Computed values

PBE+D3(BJ) gives a two-dimensional crystal of ZnTiSb₂ (#160) (3L) an avg. NN distance r_NN of 2.650 Å, a separation of the outermost nuclei along the surface normal of 16.98 Å and an average interlayer distance d of 6.603 Å.

PBEsol gives ordered Zr₀.₅Ti₀.₅Si₂(010) surface (#38) (d_slab = 3.6 Å) an avg. NN distance r_NN of 2.437 Å, a film thickness (nucleus to nucleus) of 2.743 Å and a shortest nearest-neighbor distance of 2.359 Å.